DFT results

Formula & Space group & measured & Theory & Magnetic moment [μB per atom] \\
\hline
CoNi$_{2}$Rb$_{2}$S$_{4}$ & Fmmm & - & r²SCAN & 0.11 \\
In$_{2}$Te$_{2}$Y$_{5}$ & Cmce & - & r2SCAN+rVV10 & 0.33 \\
KGaPaBr6 & P-31c & - & r2SCAN+rVV10 & 0.11 \\
Co$_{2}$Ge$_{7}$Sr$_{3}$ & Cmmm & - & r²SCAN & 0.00 \\
Am$_{3}$O$_{10}$U$_{2}$ & C2/m & - & r2SCAN+U & 1.27 \\
AgCl$_{5}$NaRb$_{2}$ & Cmc2$_{1}$ & - & r2SCAN+rVV10 & 0.00 \\
AlLa$_{4}$Rh & F-43m & - & r²SCAN & 0.11 \\
CuNi$_{2}$Pt & Cmmm & - & r²SCAN & 0.36 \\
AuPdV & C2/c & - & r²SCAN & 0.00 \\
B$_{6}$Nb$_{4}$V & Cmmm & - & r²SCAN & 0.01 \\
CeCoH$_{6}$ & R-3m & - & r²SCAN & 0.12 \\
AgNSc$_{3}$ & P4/mbm & - & r²SCAN & 0.20 \\
W2Co3Rh3 & Amm2 & - & r²SCAN & 0.00 \\
Na$_{3}$Pu$_{2}$S$_{6}$Y & C2/m & - & r²SCAN & 0.83 \\
GeK$_{2}$NpTe$_{4}$ & P2/m & - & r2SCAN+rVV10 & 0.00 \\
CrIrO4 & Cmmm & - & r2SCAN+U & 0.27 \\
Ca$_{6}$O$_{8}$Ru & Fm-3m & - & r²SCAN & 0.00 \\
AlCr$_{2}$Se$_{6}$Tl$_{3}$ & C2/m & - & r²SCAN & 0.50 \\
Fe$_{4}$HfTi$_{3}$ & P4/mmm & - & r²SCAN & 0.00 \\
Cr2P3O10 & P21/m & - & r2SCAN+U & 0.00 \\
VCrC & P21212 & - & r²SCAN & 0.00 \\
Co$_{3}$Nb & R-3m & Co3Nb (C15, Fd-3m): saturation moment per atom 0.128 μB & r²SCAN & 0.46 \\
O$_{4}$VZr & Cmmm & - & r2SCAN+U & 0.00 \\
CoGaIrY$_{2}$ & Imm2 & - & r²SCAN & 0.20 \\